HSE gives the Al-Mg pair (Al(Si)–Mg(Si)) in 4H-CSi (4H polytype, charge 0, spin 3/2, on the hexagonal site of Si and the quasi-cubic site of Si, about Cs symmetry, nucleus: C with 2 Si at 1.83 Å, 1 Al at 1.96 Å and 1 Mg at 2.10 Å, with the most spin) a ¹³C hyperfine tensor eigenvalue with the smallest absolute value of -3.91 MHz, a middle principal component of the carbon-13 HFC tensor (ordered by magnitude) of -4.79 MHz, a ¹³C hyperfine tensor eigenvalue with the largest absolute value of 44.6 MHz and a part of the ¹³C hyperfine constant a_iso due to core-electron spin polarization of -20.3 MHz. HSE predicts that the Be-Ge pair (Be(C)–Ge(C)) in cubic diamond (C) (charge -1, spin 1/2, about C3v symmetry, nucleus: C with 4 C at 1.53 to 1.55 Å, 4.95 Å from the atom with the most spin, mean of 3 alike) has a ¹³C hyperfine tensor eigenvalue with the smallest absolute value of 15.9 MHz, a middle principal component of the carbon-13 HFC tensor (ordered by magnitude) of 16.1 MHz, a ¹³C hyperfine tensor eigenvalue with the largest absolute value of 21.8 MHz and a part of the ¹³C hyperfine constant a_iso due to core-electron spin polarization of -1.53 MHz.